Calculated properties

r2SCAN gives the (111) surface of Sr11EuBi12Cu12S36 in Pm (remark: perhaps lowered by a distortion) a surface energy of 0.48 J/m2.
r2SCAN predicts that Pt7Sn3(510) in No. 12 has a surface energy of 1.07 J/m2.
r2SCAN gives the (201) surface of Li4Zn3S5 in P-4m2 (remark: may be polar) a surface energy of 0.55 J/m2.
r²SCAN+rVV10 gives the (101) surface of KBa4GaAs2Te3 in P21/c (remark: perhaps lowered by a distortion) a surface energy of 0.45 J/m2.